| crystal | space group | case | theory | volume per atom [Å³ per atom] |
|---|---|---|---|---|
| In3Al2Sb2As3 | Imm2 | +2% biaxial strain in the (010) plane | PET-OMat-S (machine-learned potential) | 30.4 |